r²SCAN predicts that perovskite strontium germanate has a main component Vzz of the EFG tensor at Sr of 0.00 ×10²¹ V/m², a main component Vzz of the EFG tensor at Ge of 0.00 ×10²¹ V/m², a main component Vzz of the EFG tensor at O of 13.0 ×10²¹ V/m², a η of the EFG at O of 0.00, an O quadrupolar coupling magnitude of 8.06 MHz and a highest-frequency O NQR line of 2.42 MHz.
r²SCAN gives YRh4B4 (P42/n) a R(450 nm) of 46 %, a R(550 nm) of 49 %, a R(633 nm) of 51 % and a R(650 nm) of 50 %.
r²SCAN predicts that Sc3PdAg2 (P4/mmm) has an unscreened free-electron (Drude) plasma energy of 5.25 eV, a lowest unscreened intraband plasma energy over electric-field directions of 4.58 eV, a position of the lowest plasmon resonance of 11.33 eV, a −ε1/ε2 at 633 nm of 0.56, a solar absorptance at zero transmittance of 40 % and a luminous transmittance of a 10 nm thick film of 56 %.
r2SCAN+U shifted to the HSE06 gap gives Gd2MgCrO6 (P-1) a refractive index extrapolated to infinite wavelength of 2.17, an electronic part of the relative permittivity (εel) of 4.69, a real refractive index (589 nm) of 2.25, a long-wavelength birefringence of 0.144, a birefringence at 589 nm of 0.215 and a direct absorption onset at α = 1 μm⁻¹ of 2.63 eV.
r²SCAN gives EuPd2Sn2 (P4/nmm) a partial DOS of Eu 5d states at EF per eV and Eu atom of 0.51, a partial DOS of Eu 4f states at EF per eV and Eu atom of 0.92, a partial DOS of Pd 4d states at EF per eV and Pd atom of 0.24, a partial DOS of Sn 5s states at EF per eV and Sn atom of 0.053 and a partial DOS of Sn 5p states at EF per eV and Sn atom of 0.48.
r2SCAN+U predicts that SrMnSi4O10 (P4/ncc) has a Mn quadrupolar coupling magnitude of 149 MHz, a highest-frequency Mn NQR line of 44.6 MHz, a main component Vzz of the EFG tensor at Si of -3.21 ×10²¹ V/m² and a η of the EFG at Si of 0.28.
r²SCAN predicts that Ca3Ru4Sn4 (I-43m) has a Drude plasma energy ħΩ_p of 2.21 eV, an RMS Fermi velocity of 2.51 ×10⁵ m/s and a ρ·λ of 26.8 ×10⁻¹⁶ Ω m².
r2SCAN+rVV10 gives MgIn4Bi2 (Cmmm) a Bi quadrupolar coupling magnitude of 432 MHz and a highest-frequency Bi NQR line of 71.9 MHz.
r2SCAN+U gives CuCrF5 (C2/m) an average volume per atom of 13 Å^3/atom.
r2SCAN+U gives MgSnVF6 (P-31c) an effective mass of electrons of 0.88 m0.
r2SCAN+rVV10 predicts that C22H30FeO4 (P-1) has a mean Bader effective charge QB of Fe of 0.82 e, a mean Bader effective charge QB of H of 0.04 e, a mean Bader effective charge QB of C of 0.13 e and a mean Bader effective charge QB of O of -1.20 e.
r²SCAN predicts that MoNi (Cmcm) has a real part of the dielectric function at 633 nm of 1.9 and an absorptive part ε2 of the complex permittivity for 633 nm light of 40.
r²SCAN predicts that ordered YGa1.5Al0.5 (Fmmm) has a Drude plasma energy ħΩ_p of 4.30 eV, an RMS Fermi velocity of 6.32 ×10⁵ m/s, a ρ·λ of 17.7 ×10⁻¹⁶ Ω m², a lowest free-carrier plasma energy of 3.74 eV, a maximum plasma frequency of 4.65 eV and a resistivity scaling figure of merit ρλ for the best axis of 15.5 ×10⁻¹⁶ Ω m².
r²SCAN gives CuAuGa (P42/mmc) a mean Cu Bader volume of 11.5 Å3, a mean Au Bader volume of 24.3 Å3 and a mean Ga Bader volume of 15.7 Å3.
r²SCAN predicts that MnFe3Co4 (P4/mmm) has a net magnetization of 2.4 μB per atom.
r2SCAN+rVV10 predicts that InSbSe (Cm) has an elastic stiffness C46 of -4.3 GPa.
r²SCAN predicts that ScTaPt2 (Amm2) has a mean Bader effective charge QB of Sc of 1.63 e, a mean Bader effective charge QB of Ta of 1.38 e and a mean Bader effective charge QB of Pt of -1.50 e.
r2SCAN+rVV10 gives MnTh6Cl15 (Im-3m) a net magnetization of 0.0 μB per atom.
r2SCAN+rVV10 gives Tl2CS3 (C2/c) a formation energy relative to the convex hull of 90 meV/atom, an E_coh of 3.74 eV per atom, a crystal density of 6.04 g cm⁻³ and a formation energy E_f calculated with spin–orbit coupling (SOC) of -0.085 eV per atom. Experimentally, Tl2CS3 (phase not stated) has a formation enthalpy of -87.9 kJ/mol (298 K).
r2SCAN+rVV10 predicts that Pb3SI3Br (P21/m) has a bulk-to-shear modulus ratio of 2.23, a longitudinal wave velocity of 2.34 km/s, a transverse elastic wave velocity vt of 1.24 km/s, a mean sound speed of 1.39 km/s, a characteristic Debye temperature Θ of 127 K and a minimum lattice thermal conductivity κ_min of 0.25 W/m-K.
r²SCAN gives SrAgAuGa2 (Imm2) a DOS(EF) (with SOC) of 0.33 per eV per atom.
r²SCAN gives Mg2Se3O8 (C2/c) a bulk-to-shear modulus ratio of 1.48, a longitudinal wave velocity of 4.68 km/s, a transverse elastic wave velocity vt of 2.79 km/s, a mean sound speed of 3.09 km/s, a characteristic Debye temperature Θ of 378 K and a minimum lattice thermal conductivity κ_min of 0.96 W/m-K.
HSE predicts that IrAt3 (C2/m) has a computed direct gap Eg^dir of 1.94 eV, a computed band gap including spin-orbit coupling of 0.67 eV and a computed spin-orbit-corrected direct band-gap energy of 0.95 eV.
r2SCAN+U gives KMnPaO5 (C2/c) a mean K Bader volume of 19.5 Å3, a mean Mn Bader volume of 9.4 Å3, a mean Pa Bader volume of 16.0 Å3 and a mean O Bader volume of 17.2 Å3.